Calculated properties

CsCl-type VRu, K(V) defect, 1 out of 16 | r2SCAN+SOC | density of states within about 0.4 eV of the Fermi level 1.232 states/eV per atom
Ti2NbMoSe8 in P1, S substituting for Se (site 1 of 4), 1 in 32 | r2SCAN+D3(BJ) | density of states within about 0.4 eV of the Fermi level 0.460 states/eV per atom
In3 Ir2 Mg3 Pt1 in P-62m, #189, neutral V(Mg) defect, supercell of 27 atoms | r2SCAN+SOC | density of states within about 0.4 eV of the Fermi level 0.435 states/eV per atom
Nb2C in P-3m1, Cu substituting for Nb, 1 in 18 | r2SCAN+D3(BJ) | density of states within about 0.4 eV of the Fermi level 0.398 states/eV per atom
Co1 Ni6 Pt1 in P4/mmm, #123, neutral Pt(Ni) defect (next to 4 Co and 8 Ni), supercell of 32 atoms | r²SCAN | density of states within about 0.4 eV of the Fermi level 1.083 states/eV per atom | spin polarisation near the Fermi level -71.18 % | net spin moment of the cell 26.46 μB | largest spin moment on one atom 2.018 μB
Pt2AuCuPd4 in I4/mmm | GGA-PBEsol | density of states within about 0.4 eV of the Fermi level 1.084 states/eV per atom
Al8 Co4 Sc1 in I4/mmm, #139, neutral Co(Al) defect (next to 6 Al and 4 Co), supercell of 26 atoms | DFT-LDA | density of states within about 0.4 eV of the Fermi level 0.805 states/eV per atom
Mg5Ni in P-62m, Pt substituting for Ni, 1 in 6 | HSE | density of states within about 0.4 eV of the Fermi level 0.326 states/eV per atom
Hf₂PbC MAX phase, N(C) defect, 1 out of 8 | HSE | density of states within about 0.4 eV of the Fermi level 0.329 states/eV per atom
WMoVSe6, neutral Mo-on-Se antisite (next to 2 Mo and 1 W) in a sheet, 27-atom cell | GGA-PBEsol (remark: doubtful: the moment doesn't fit the electron count, so bands are partly filled on this k-mesh) | density of states within about 0.4 eV of the Fermi level 0.312 states/eV per atom | spin polarisation near the Fermi level -8.16 % | net spin moment of the cell 0.815 μB | largest spin moment on one atom 0.343 μB
C6 Nb2 Si3 W1 in P3m1, #156, As(C) defect (site 1 of 6), 1 out of 24 | HSE | density of states within about 0.4 eV of the Fermi level 0.210 states/eV per atom
ZrGe in Pnma, Si substituting for Ge, 1 in 16 | r2SCAN+D3(BJ) | density of states within about 0.4 eV of the Fermi level 0.290 states/eV per atom